Compound & Space group & Case & measured & Theory & Result \\
\hline
CoMgPd$_6$ & P4/mmm, no. 123 & substitutional Cd impurity at the Pd site ($\mathrm{Cd_{Pd}}$) (next to 4 Mg and 8 Pd), 1 in 24 & - & BEEF-vdW & D(E) averaged from about 0.4 eV below to about 0.4 eV above E$_F$ 1.003 states/eV per atom; spin polarization near the Fermi level -36.15 %; net spin magnetization integrated over the cell 11.96 μB; maximum site-projected spin moment 2.026 μB \\
Sn2S3Te & P3m1 & - & - & r²SCAN+D3(BJ) & D(E) averaged from about 0.4 eV below to about 0.4 eV above E$_F$ 0.200 states/eV per atom \\
GaTeY$_2$ & C2/c, no. 15 & substitutional Al impurity at the Ga site ($\mathrm{Al_{Ga}}$), 1 in 10 & - & r²SCAN+SOC & D(E) averaged from about 0.4 eV below to about 0.4 eV above E$_F$ 0.546 states/eV per atom \\
Ca$_6$S$_8$V & Fm$\bar{3}$m, no. 225 & - & - & DFT (r2SCAN) & D(E) averaged from about 0.4 eV below to about 0.4 eV above E$_F$ 0.271 states/eV per atom; spin polarization near the Fermi level 99.40 %; maximum site-projected spin moment 1.160 μB \\
Al$_2$GaHf & I4/mmm, no. 139 & substitutional Si impurity at the Al site ($\mathrm{Si_{Al}}$), 1 in 18 & - & DFT-PBEsol & D(E) averaged from about 0.4 eV below to about 0.4 eV above E$_F$ 0.281 states/eV per atom \\
Mg$_2$Pt$_3$Zr & P$\bar{3}$m1, no. 164 & neutral Pt vacancy defect ($\mathrm{v_{Pt}}$) (next to 5 Mg and 3 Zr), 36-atom cell & - & DFT-PBEsol & D(E) averaged from about 0.4 eV below to about 0.4 eV above E$_F$ 0.485 states/eV per atom \\
TaSi2 & P3212 & Ir substituting for Si, 1 in 18 & - & hybrid DFT (HSE06) & D(E) averaged from about 0.4 eV below to about 0.4 eV above E$_F$ 0.275 states/eV per atom \\
CdLaMg$_5$Y & P4/mmm, no. 123 & - & - & r²SCAN+D3(BJ) & D(E) averaged from about 0.4 eV below to about 0.4 eV above E$_F$ 0.409 states/eV per atom; mixing enthalpy with respect to P4/mmm LaYCd$_6$ and P4/mmm LaYMg$_6$ 9.155 meV per atom \\
IrNiCu2Al4 & Cmm2 & neutral Ni vacancy, 32-atom cell & - & AM05 & D(E) averaged from about 0.4 eV below to about 0.4 eV above E$_F$ 0.297 states/eV per atom \\
Sc4SeS3 & Cmmm & P substituting for S (site 1 of 2), 1 in 12 & - & DFT (r2SCAN) & D(E) averaged from about 0.4 eV below to about 0.4 eV above E$_F$ 0.474 states/eV per atom \\
rhombohedral O$_3$V$_2$ & - & - & ordered moment = 1.2 μB (for V) & AM05 & D(E) averaged from about 0.4 eV below to about 0.4 eV above E$_F$ 0.826 states/eV per atom; spin polarization near the Fermi level 48.46 %; maximum site-projected spin moment 1.163 μB \\
AgCo$_8$CuNb$_4$W$_2$ & Fmmm, no. 69 & - & - & DFT (r2SCAN) & D(E) averaged from about 0.4 eV below to about 0.4 eV above E$_F$ 0.843 states/eV per atom; mixing enthalpy with respect to Pmmm Nb$_2$WCo$_4$Ag and Pmmm Nb$_2$WCo$_4$Cu 5.044 meV per atom \\